DFT results

Task: estimate the CCSD(T)//ωB97X-D3(BJ) result for the gas-phase dissociative electron attachment e⁻ + SiFClBr2 → SiClBr2⁻ + F (remark: not checked against measurements).
Answer: thermochemical reaction threshold ΔE(0 K) 3.46 eV

Task: estimate the r2SCAN-D4//ωB97X-D3(BJ) result for the gas-phase dissociative ionization e⁻ + WOCl4(PMe3) → WOCl4 + PMe3⁺ + 2 e⁻ (remark: not checked against measurements).
Answer: thermochemical reaction threshold ΔE(0 K) 8.54 eV

Q: What does PBE0-D3(BJ)//ωB97X-D3(BJ) give for the gas-phase dissociative ionization e⁻ + RuCl(OH) → RuCl + OH⁺ + 2 e⁻ (remark: not checked against measurements)?
A: The thermochemical reaction threshold ΔE(0 K) is 16.70 eV.

Task: estimate the r2SCAN-D4//ωB97X-D3(BJ) result for the gas-phase ion-pair formation e⁻ + Te(vinyl)Cl → Te(vinyl)⁺ + Cl⁻ + e⁻ (remark: not checked against measurements).
Answer: thermochemical reaction threshold ΔE(0 K) 7.21 eV

Q: What does PBE0-D3(BJ)//ωB97X-D3(BJ) give for the gas-phase ion-pair formation e⁻ + LaMe → La⁺ + CH3⁻ + e⁻ (remark: not checked against measurements; an atom's spin-orbit lowering may be too small)?
A: The thermochemical reaction threshold ΔE(0 K) is 8.19 eV.

Q: What does PBE0-D3(BJ)//ωB97X-D3(BJ) give for the gas-phase reaction e + SiH3(NC4H8) → NC4H8⁺ + SiH3⁻ + e (ion-pair formation, rearranged cation) (ligand: pyrrolidino) (remark: not checked against measurements)?
A: The thermochemical reaction threshold ΔE(0 K) is 7.54 eV.

Task: estimate the PBE0-D3(BJ)//ωB97X-D3(BJ) result for the gas-phase ion-pair formation e⁻ + Ni(MeCp)H → Ni(MeCp)⁺ + H⁻ + e⁻ (remark: not checked against measurements; a ground state's spin is unsure).
Answer: thermochemical reaction threshold ΔE(0 K) 8.83 eV

Q: What does B2GP-PLYP-D3(BJ)//ωB97X-D3(BJ) give for the gas-phase dissociative ionization e⁻ + pyrrolidine → NC4H8 + H⁺ + 2 e⁻ (remark: this method's mean absolute error is over its lab check's limit)?
A: The thermochemical reaction threshold ΔE(0 K) is 17.34 eV.

Task: estimate the B2GP-PLYP-D3(BJ)//ωB97X-D3(BJ) result for the gas-phase dissociative electron attachment e⁻ + ZrCp2Cl2 → ZrCp2Cl + Cl⁻ (remark: not checked against measurements).
Answer: thermochemical reaction threshold ΔE(0 K) 0.95 eV

Task: estimate the CCSD(T)//ωB97X-D3(BJ) result for the Br-loss channel forming CFCl2⁻ in DEA to gaseous CFCl2Br (remark: not checked against measurements).
Answer: thermochemical reaction threshold ΔE(0 K) 0.43 eV

Task: estimate the B2GP-PLYP-D3(BJ)//ωB97X-D3(BJ) result for the gas-phase dissociative ionization e⁻ + Al(NMe2) → Al⁺ + NMe2 + 2 e⁻ (remark: not checked against measurements).
Answer: thermochemical reaction threshold ΔE(0 K) 9.66 eV

Task: estimate the CCSD(T)//ωB97X-D3(BJ) result for the gas-phase ion-pair formation e⁻ + SiMe2I → SiMe2⁺ + I⁻ + e⁻ (remark: not checked against measurements).
Answer: thermochemical reaction threshold ΔE(0 K) 7.15 eV

Task: estimate the CCSD(T)//ωB97X-D3(BJ) result for the gas-phase DEA channel Rh(CO) + e⁻ → Rh⁻ + CO (remark: not checked against measurements; an atom's spin-orbit lowering may be too small).
Answer: thermochemical reaction threshold ΔE(0 K) 1.00 eV

Task: estimate the CCSD(T)//ωB97X-D3(BJ) result for the gas-phase dissociative ionization e⁻ + AlH2(SMe) → AlH2 + SMe⁺ + 2 e⁻ (remark: not checked against measurements).
Answer: thermochemical reaction threshold ΔE(0 K) 13.12 eV

Q: What does CCSD(T)//ωB97X-D3(BJ) give for the gas-phase ion-pair formation e⁻ + ZnMeEt → ZnMe⁻ + C2H5⁺ + e⁻ (remark: not checked against measurements)?
A: The thermochemical reaction threshold ΔE(0 K) is 10.24 eV.

Task: estimate the CCSD(T)//ωB97X-D3(BJ) result for the gas-phase dissociative ionization e⁻ + Al(MeCp)Me → Al(MeCp) + CH3⁺ + 2 e⁻ (remark: not checked against measurements).
Answer: thermochemical reaction threshold ΔE(0 K) 10.81 eV

Q: What does PBE0-D3(BJ)//ωB97X-D3(BJ) give for the gas-phase dissociative ionization e⁻ + MoCl2(PMe3)2 → MoCl(PMe3)2⁺ + Cl + 2 e⁻ (remark: not checked against measurements; a ground state's spin is unsure)?
A: The thermochemical reaction threshold ΔE(0 K) is 9.67 eV.

Task: estimate the B2GP-PLYP-D3(BJ)//ωB97X-D3(BJ) result for the gas-phase dissociative electron attachment e⁻ + ZrMe2 → ZrMe⁻ + CH3 (remark: not checked against measurements; a ground state's spin is unsure; spin-contaminated).
Answer: thermochemical reaction threshold ΔE(0 K) 2.37 eV

Q: What does r2SCAN-D4//ωB97X-D3(BJ) give for the gas-phase dissociative ionization e⁻ + MoCp2Br → MoCpBr⁺ + Cp + 2 e⁻ (remark: not checked against measurements)?
A: The thermochemical reaction threshold ΔE(0 K) is 9.91 eV.

Task: estimate the ωB97M-V//ωB97X-D3(BJ) result for the gas-phase dissociative electron attachment e⁻ + WO2Cl → WOCl + O⁻ (remark: not checked against measurements).
Answer: thermochemical reaction threshold ΔE(0 K) 5.52 eV

Q: What does PBE0-D3(BJ)//ωB97X-D3(BJ) give for the gas-phase dissociative ionization e⁻ + Si(OMe)3(OPh) → Si(OMe)2(OPh)⁺ + OCH3 + 2 e⁻ (remark: not checked against measurements)?
A: The thermochemical reaction threshold ΔE(0 K) is 11.29 eV.

Q: What does B2GP-PLYP-D3(BJ)//ωB97X-D3(BJ) give for the gas-phase dissociative electron attachment e⁻ + Ru(EtCp)Et(CO)2 → Ru(EtCp)Et(CO)⁻ (rearranged) + CO (remark: not checked against measurements)?
A: The thermochemical reaction threshold ΔE(0 K) is 1.01 eV.

Task: estimate the B2GP-PLYP-D3(BJ)//ωB97X-D3(BJ) result for the gas-phase dissociative electron attachment e⁻ + ScI2(OH) → ScI(OH)⁻ + I (remark: not checked against measurements).
Answer: thermochemical reaction threshold ΔE(0 K) 2.75 eV

Task: estimate the B2GP-PLYP-D3(BJ)//ωB97X-D3(BJ) result for Cl⁻ production by DEA to gas-phase GeCl2Br with GeClBr as the neutral fragment (remark: not checked against measurements).
Answer: thermochemical reaction threshold ΔE(0 K) -1.54 eV

Task: estimate the r2SCAN-D4//ωB97X-D3(BJ) result for dissociative ionization of gaseous GaHCl into GaH + Cl⁺ + 2 e⁻ by electron impact (remark: not checked against measurements).
Answer: thermochemical reaction threshold ΔE(0 K) 16.21 eV

Q: What does r2SCAN-D4//ωB97X-D3(BJ) give for the gas-phase dissociative electron attachment e⁻ + SiH2F(NsBu2) → SiHF(NsBu2)⁻ + H (remark: not checked against measurements)?
A: The thermochemical reaction threshold ΔE(0 K) is 2.54 eV.

Q: What does CCSD(T)//ωB97X-D3(BJ) give for the gas-phase dissociative ionization e⁻ + InMe3(CO) → InMe2(CO)⁺ + CH3 + 2 e⁻ (remark: not checked against measurements)?
A: The thermochemical reaction threshold ΔE(0 K) is 8.38 eV.

Q: What does PBE0-D3(BJ)//ωB97X-D3(BJ) give for the gas-phase dissociative electron attachment e⁻ + SnCl2(C2H4) → SnCl(C2H4)⁻ + Cl (remark: not checked against measurements)?
A: The thermochemical reaction threshold ΔE(0 K) is 2.04 eV.

Q: What does B2GP-PLYP-D3(BJ)//ωB97X-D3(BJ) give for the gas-phase dissociative ionization e⁻ + InCp → In + Cp⁺ + 2 e⁻ (remark: not checked against measurements)?
A: The thermochemical reaction threshold ΔE(0 K) is 11.52 eV.

Task: estimate the CCSD(T)//ωB97X-D3(BJ) result for Cl⁻ production by DEA to gas-phase TaCl2Br2 with TaClBr2 as the neutral fragment (remark: not checked against measurements; a ground state's spin is unsure).
Answer: thermochemical reaction threshold ΔE(0 K) 0.89 eV

Q: What does CCSD(T)//ωB97X-D3(BJ) give for the gas-phase dissociative electron attachment e⁻ + AlCl(OtBu) → AlCl⁻ + OtBu (remark: not checked against measurements)?
A: The thermochemical reaction threshold ΔE(0 K) is 2.82 eV.

Task: estimate the B2GP-PLYP-D3(BJ)//ωB97X-D3(BJ) result for the gas-phase ion-pair formation e⁻ + SF6 → SF5⁺ + F⁻ + e⁻ (remark: not checked against measurements).
Answer: thermochemical reaction threshold ΔE(0 K) 10.58 eV